Q: What does DFT-r2SCAN give for NaY11C6 (P3m1)?
A: The formation energy is -0.39 eV per atom.